Crystal	Symmetry	Case	Functional	Result
AuSr2N	Cmcm, orthorhombic	-	r2SCAN	bulk modulus B0 52 GPa
ZrSe5	Cmcm, orthorhombic	-	optB86b-vdW	calculated VBM–CBM gap 0.00 eV
Li2Ge2O5	Ccc2	-	HSE06	calculated VBM–CBM gap 5.35 eV
Ti4N5	I4/m, tetragonal	compare: mixture	LDA against the same mixture relaxed again	formation energy with respect to competing phases (LDA) 65 meV/atom
Zn2CdMgS4	I-4, tetragonal	-	G0W0 with spin-orbit coupling	calculated VBM–CBM gap 3.70 eV
InCu2Sm	Fm-3m, cubic	-	r2SCAN	minimum over directions of the phonon-limited resistivity ρ at room temperature (r2SCAN, with SOC correction if any) 20.53 μΩ cm
zinc gallium sulfide (ZnGa2S4)	P-42m, tetragonal	-	r2SCAN	κL along a at room temperature (BTE, r2SCAN) 16.68 W/mK; κph(300 K) parallel to b from the Peierls–Boltzmann equation at the r²SCAN level 16.68 W/mK; c-axis lattice thermal conductivity at room temperature from the Boltzmann transport equation with r2SCAN 14.13 W/mK; mean free path above which phonons carry half of the heat at room temperature (Boltzmann transport, r²SCAN) 130.5 nm; mean κ_lat at room temperature with no phonon–isotope scattering (r2SCAN phonon BTE) 16.52 W/mK; four-phonon contribution to the total scattering rate of heat-carrying phonons at room temperature (BTE, r2SCAN) 7.5 %
Mn2Ta3	P4/mmm, tetragonal	-	r2SCAN	mass density 14.50 g/cc; signed distance to the hull of all other phases (positive above) 24 meV/atom; energy of cohesion 6.15 eV atom⁻¹; D(EF) 0.34 per eV per atom
Ga4CdAs4S	R3m, rhombohedral	-	Boltzmann equation in r2SCAN+rVV10	r2SCAN BTE coherent share of κ_lat at room temperature 1.00 %; ratio of κL in the most conductive direction to that in the least conductive at room temperature (Boltzmann transport, r²SCAN) 2.04; lattice thermal conductivity along the least conductive direction at room temperature (BTE, r2SCAN) 9.05 W/mK; mean relative spectral width of the phonon modes at room temperature from Boltzmann transport theory at the r²SCAN level 0.70 %; isotropically averaged lattice contribution to the thermal conductivity at room temperature (vdW-corrected r2SCAN) 15.3 W/mK
CaAl2Si2-type Mg2BaAs2	P-3m1, trigonal	-	HSE06	calculated direct band gap 2.16 eV
Zn2BeO3	Imm2	-	HSE06	calculated VBM–CBM gap 3.60 eV
anatase titania	I4_1/amd, tetragonal	-	r2SCAN	magnetic moment 0.00 Bohr magnetons per atom
YOHS	P2_1/m, monoclinic	-	TASK	calculated offset of the lowest direct gap above the band gap from the TASK meta-GGA 0.42 eV
Sb4O5I2(100) surface	P2_1/c, monoclinic	-	r2SCAN+rVV10	ionization potential 6.42 eV
NaCuSe2	Pnnm	-	r2SCAN+rVV10	mass density 4.61 g/cc; signed distance to the hull of all other phases (positive above) 17 meV/atom; energy of cohesion 3.25 eV atom⁻¹
Al2Ag2Te3Se	C2, monoclinic	-	strained cells' levels (r2SCAN, without spin-orbit coupling)	conduction-band deformation potential 5.1 eV
In2ZnAg6	P4_2/mnm, tetragonal	-	r2SCAN	magnetic moment 0.00 Bohr magnetons per atom
SrBe3O4	P-62c	-	r2SCAN	κL along a at room temperature (BTE, r2SCAN) 9.45 W/mK; κph(300 K) parallel to b from the Peierls–Boltzmann equation at the r²SCAN level 9.45 W/mK; c-axis lattice thermal conductivity at room temperature from the Boltzmann transport equation with r2SCAN 9.04 W/mK; mean free path above which phonons carry half of the heat at room temperature (Boltzmann transport, r²SCAN) 10.4 nm; mean κ_lat at room temperature with no phonon–isotope scattering (r2SCAN phonon BTE) 9.34 W/mK; four-phonon contribution to the total scattering rate of heat-carrying phonons at room temperature (BTE, r2SCAN) 7.2 %
CaGaTi(PO4)3	R3c	-	r2SCAN+U	four-phonon contribution to the total scattering rate of heat-carrying phonons at room temperature (BTE, r2SCAN+U) 35.5 %
InZr2C MAX phase	P6_3/mmc, hexagonal	-	r2SCAN	phonon-limited resistivity at room temperature along the most conductive direction (r2SCAN) 11.35 μΩ cm
Bi2OSe2	P4/nmm	-	a thermal average over PBEsol's bands (fitted to HSE06's, with spin-orbit coupling)	conduction-band conductivity mass m*σ based on HSE06 band energies 0.127 m0
BaPt2	Fd-3m	(331) surface	r2SCAN	surface energy 0.95 J/m^2
In2SeS2	I4_1md, tetragonal	-	HSE06, with r2SCAN's spin-orbit correction	calculated photodiode band gap 2.65 eV
Ca3(BO3)2	R-3c	gap: HSE06, wavelength: 589, thickness: 500	r2SCAN with independent particles and HSE06's gap, at long wavelengths	long-wavelength refractive index (IPA) 1.71; zero-frequency birefringence at the independent-particle level 0.090